DFT results

[PBE+D3] BaBi₄O₁₂Sr (P2/m, no. 10): cell volume per atom = 17.6 Å³ per atom
[HSE06@PBE] Ge₆Se₅Te (Cm, no. 8), uniaxial strain ε = +2.4% along [001] (remark: doubtful: the k-points may have missed a band edge, or a crossing of bands): calculated bandgap = 0.72 eV